Simulation summary

At the RPBE level, Be3ScN3 in P6_3/mmc, hexagonal (compare: mixture) shows a V0 (RPBE) of 8.38 A^3/atom and a RPBE formation energy of -1.072 eV/atom.
At the HSE06, as a correction to r2SCAN+rVV10 level, a TbH2Cl(0001) slab in R-3m, rhombohedral (remark: 4f levels left out) shows a HSE06-calculated ionization energy (IE) of 5.59 eV and an electron affinity χ of the lowest-energy surface calculated with HSE06 of 3.14 eV.
At the DFT-r2SCAN level, PbCu4Au3O12 in Im-3, cubic shows an elastic shear modulus of 81 GPa and a modulus of elasticity in tension of 212 GPa.
At the DFT-r2SCAN level, Hf4Ir2Pd2Sn2SbAs in Pm, monoclinic shows an E_form of -0.66 eV/atom.
According to DFT-r2SCAN, Na8Al6HSi6O26Br in P1 has a mean atomic volume of 14.6 A^3/atom.
According to the study of a defect (r2SCAN, against HSE06's band edges), the point defect Ga_{Ge} in ZnGe2I6 in Cm, monoclinic has a dopant formation energy at mid-gap of 0.68 eV.
At the DFT-HSE06 level, NaInSi2P4 in I-4, tetragonal shows an E_form of -0.24 eV/atom.
At the RPBE level, a Mn2FeRh4Sb(101) slab in I4/mmm, tetragonal shows an oxygen adsorption energy calculated with the RPBE functional of -0.29 eV.